First-principles data

crystal  symmetry  method  remark  energy of formation [eV/atom]
GaPTe2Se2  No. 1  PET-OMAD-S (machine-learned potential)  doubtful: it relaxed to a cell whose proportions differ from the given one's by over 8%  -0.12
Cd2Si2PSbAs2  No. 5  MACE-MPA-0 (machine-learned potential)  -  -0.10
CuSn  No. 11  optB88-vdW  doubtful: it includes the strain energy of another functional's geometry  0.06
Au3NbSeS2Te  No. 8  revTPSS  doubtful: it includes the strain energy of another functional's geometry  -0.23
InGaNBi  No. 31  r2SCAN  -  0.13
Ir3Ga  P4/mmm  SevenNet-l3i5 (machine-learned potential)  -  -0.14
EuIn2O4I  No. 123  PBEsol  -  -1.69
Sr4O2I3Br  No. 8  r2SCAN  -  -2.56
Ta2MoPd  No. 225  RPA@r²SCAN  -  -0.11
Ti4InGeN2  No. 187  PBEsol  -  -1.29
Sc2S2Te  No. 71  HSE06  -  -1.89
ZrTiVS6  No. 156  rVV10  -  -1.33
RbLiWO4  No. 82  AM05  -  -2.29
BaAlSnH  No. 156  PBEsol+D3(BJ)  -  -0.58
InAl3As2P2  No. 156  r2SCAN  -  -0.58
ScAgS2  P-421m  r2SCAN  -  -1.41
InGa4As4Bi  No. 44  r2SCAN  -  -0.31
Ti5Ir  No. 65  SOGGA  -  -0.35
BaCdCO3F2  No. 176  LDA  doubtful: it includes the strain energy of another functional's geometry  -2.53
Zr2TaNb5O12  P1  HSE06  -  -2.78
Cd5Se4Te  No. 160  r²SCAN+SOC  -  -0.71
RbCdYBr6  No. 149  r²SCAN-L  -  -1.81
BaCdSn  No. 44  r²SCAN+SOC  doubtful: it includes the strain energy of another functional's geometry  -0.60
Hf2ZrAl  No. 123  rev-vdW-DF2  -  -0.27